Simulation summary

Task: estimate the PBEsol result for magnesium lanthanum tantalum selenide (Mg2LaTaSe6) (No. 148).
Answer: harmonic mean of the directional hole effective masses 0.229 m0, G_Hill 25.80 GPa, VRH-averaged elastic modulus E 66.48 GPa, elastic stiffness coefficient c11 75.71 GPa and elastic stiffness coefficient c12 30.31 GPa

Task: estimate the HSE06 result for Li2HgSiTe4 (No. 121) (remark: doubtful).
Answer: harmonic mean of the directional hole effective masses 0.372 m0

Q: What does SCAN+rVV10 give for lithium thallium sulfide (LiTlS) (No. 156)?
A: The harmonic mean of the directional hole effective masses is 0.414 m0.

Task: estimate the PBEsol result for SrMgSbH (No. 156).
Answer: harmonic mean of the directional hole effective masses 0.333 m0, G_Hill 21.60 GPa, VRH-averaged elastic modulus E 53.59 GPa, elastic stiffness coefficient c11 90.61 GPa and elastic stiffness coefficient c12 40.75 GPa

Q: What does rev-vdW-DF2 give for K2Li2SnTe4 (C222)?
A: The harmonic mean of the directional hole effective masses is 0.889 m0.

Task: estimate the r2SCAN+D3(BJ)-ATM result for Zr2TiS3H3Cl3 (Cm).
Answer: harmonic mean of the directional hole effective masses 0.924 m0

Task: estimate the TASK result for barium ruthenium indium oxide (Ba2RuInO6) (No. 225) (remark: not the ground state; doubtful).
Answer: harmonic mean of the directional hole effective masses 2.252 m0

Q: What does LDA give for Cs2AuAs (Cmcm)?
A: The harmonic mean of the directional hole effective masses is 0.810 m0.

Q: What does TASK give for CuSiPS (No. 160)?
A: The harmonic mean of the directional hole effective masses is 0.581 m0.

Q: What does TASK give for barium radium lead fluoride (BaRa2PbF8) (No. 123)?
A: The harmonic mean of the directional hole effective masses is 4.398 m0.

Task: estimate the EV93 result for Sr2AgO2Cl (No. 166) (remark: doubtful).
Answer: harmonic mean of the directional hole effective masses 6.027 m0

Q: What does MVS give for Ca3LaY3O9 (R3) (remark: doubtful)?
A: The harmonic mean of the directional hole effective masses is 2.309 m0.

Task: estimate the r²SCAN result for CsRbCdMg2O4 (No. 8) (remark: doubtful).
Answer: harmonic mean of the directional hole effective masses 2.276 m0

Task: estimate the PBEsol+D4 result for K2CaH3F (Immm).
Answer: harmonic mean of the directional hole effective masses 1.541 m0, G_Hill 17.03 GPa, VRH-averaged elastic modulus E 41.93 GPa, ν_H 0.231 and polycrystalline longitudinal elastic wave velocity v_l 5.229 km s⁻¹

Task: estimate the LDA result for Cs2PtF4Cl2 (No. 139).
Answer: harmonic mean of the directional hole effective masses 2.323 m0

Q: What does r²SCAN give for Sn4PbSeTe4 (Cm)?
A: The harmonic mean of the directional hole effective masses is 0.080 m0, the frequency of the highest optical mode at Γ in the computed cell is 133.7 cm-1 and the mixing enthalpy with respect to C2/m Pb5SeTe4 and C2/m Sn5SeTe4 is -3.822 meV atom⁻¹.

Q: What does PBEsol give for AgVF6 (C2/m) (remark: doubtful)?
A: The harmonic mean of the directional hole effective masses is 1.582 m0.

Q: What does PBEsol give for yttrium scandium gallium nitride (YSc3GaN5) (No. 160) (remark: doubtful: the gap is so narrow that the bands may be inverted)?
A: The harmonic mean of the directional hole effective masses is 0.622 m0.

Task: estimate the r²SCAN result for Rb2NbSeBr5 (No. 107) (remark: doubtful).
Answer: harmonic mean of the directional hole effective masses 1.296 m0

Task: estimate the PBEsol result for CdZn4SeTe4 (R3m).
Answer: harmonic mean of the directional hole effective masses 0.202 m0, G_Hill 21.49 GPa, VRH-averaged elastic modulus E 56.33 GPa, elastic stiffness coefficient c11 81.53 GPa and elastic stiffness coefficient c12 33.91 GPa

Task: estimate the r²SCAN result for tin cadmium mercury telluride (Sn3Cd2HgTe6) (No. 156).
Answer: harmonic mean of the directional hole effective masses 0.548 m0

Q: What does LDA+U give for MgZnCdSe3 (P1)?
A: The harmonic mean of the directional hole effective masses is 0.295 m0.

Task: estimate the MS2 result for ScSeCl (No. 59) (remark: doubtful).
Answer: harmonic mean of the directional hole effective masses 0.578 m0

Q: What does optPBE-vdW give for stannite Ag2ZnSiS4?
A: The harmonic mean of the directional hole effective masses is 1.098 m0.